crystal; symmetry; method; result
YbMg₂Bi₂; P3̄m1; r²SCAN+rVV10; occupied Bi 6p band centre relative to EF -3.18 eV
Y₄GeSe₂S; P2/m; DFT-r2SCAN; "occupied Se 4p band centre relative to EF -4.83 eV; occupation n_3p per S atom 4.7; occupied S 3p band centre relative to EF -5.35 eV"
La₂₁Mn₈C₁₂Bi₇; Fm3̄m; DFT-r2SCAN; "occupied C 2p band centre relative to EF -2.72 eV; occupation n_6s per Bi atom 1.6; occupied Bi 6s band centre relative to EF -10.75 eV; occupation n_6p per Bi atom 3.8; occupied Bi 6p band centre relative to EF -2.22 eV"
La8PSe4S3; R-3m; r²SCAN+rVV10; "occupied Se 4p band centre relative to EF -4.23 eV; occupation n_3p per S atom 4.5; occupied S 3p band centre relative to EF -4.71 eV"
In₃SnBi₂; C2/c; r²SCAN+rVV10; "occupied Sn 5p band centre relative to EF -3.07 eV; occupation n_6s per Bi atom 1.8; occupied Bi 6s band centre relative to EF -10.76 eV; occupation n_6p per Bi atom 3.0; occupied Bi 6p band centre relative to EF -2.84 eV"
FeNb₂VSe₁₀; Pm; r²SCAN+rVV10; occupied Se 4p band centre relative to EF -3.48 eV
Sc₄Hf₂Sn₃C₃; C2/c; DFT-r2SCAN; "occupied Sn 5p band centre relative to EF -2.63 eV; occupation n_2p per C atom 3.4; occupied C 2p band centre relative to EF -2.70 eV"
In₂Ti₃S₈; C2/m; DFT-r2SCAN; occupied S 3p band centre relative to EF -3.52 eV
ZnInSnSe₄; Imma; r²SCAN+rVV10; "occupied Sn 5s band centre relative to EF -6.78 eV; occupation n_5p per Sn atom 1.9; occupation n_4p per Se atom 4.7; occupied Se 4p band centre relative to EF -3.50 eV"
cubic tin telluride; -; r²SCAN+rVV10; occupied Te 5p band centre relative to EF -3.45 eV
ordered ThSb₀.₈As₀.₂; R3̄m; r²SCAN+rVV10; "occupied Sb 5p band centre relative to EF -2.98 eV; occupation n_4s per As atom 1.4; occupied As 4s band centre relative to EF -11.20 eV; occupation n_4p per As atom 3.6; occupied As 4p band centre relative to EF -3.36 eV"
La₅PTe₄; I4/mmm; r²SCAN+rVV10; "occupied Te 5s band centre relative to EF -12.16 eV; occupation n_5p per Te atom 4.4; occupied Te 5p band centre relative to EF -3.91 eV"
Ba2AlSb2; Ibam; r²SCAN+rVV10; occupied Sb 5p band centre relative to EF -2.80 eV
Ni₅Ga₂Te₄; P3̄m1; r²SCAN+rVV10; "occupied Te 5s band centre relative to EF -11.98 eV; occupation n_5p per Te atom 4.2; occupied Te 5p band centre relative to EF -4.04 eV"
Hf4SiC2As; P-6m2; DFT-r2SCAN; "occupied As 4s band centre relative to EF -11.35 eV; occupation n_4p per As atom 3.7; occupied As 4p band centre relative to EF -3.30 eV"
Sc₃ZrC₂Se₂; P3m1; DFT-r2SCAN; occupied Se 4p band centre relative to EF -4.12 eV